First-principles data

* dried non-crystalline SiO₂ featuring exposed, strained Si sites and free OH groups at an areal density of 1.4 nm⁻², reaction Ru(tmm)(CO)3 → Ru(tmm)(CO)2* + CO (Ru(tmm)(CO)3 = tricarbonyl(trimethylenemethane)ruthenium) at a full inhibitor layer of aniline (bound by aniline → C6H6N* + H*; 1.4 per nm²), slab cell with a surface area of 1.45 nm²: rev-vdW-DF2//r2SCAN+rVV10 (remark: not checked against measurements; an unconfirmed saddle; one patch of a glass that a learned potential made; the slab has a lower form) transition-state energy (relative to the separated reactants) 1.20 eV, activation barrier (from the adsorbed state) 1.82 eV, shift of the transition-state energy by the inhibitor (inhibited less uninhibited surface, each at its best site) -0.09 eV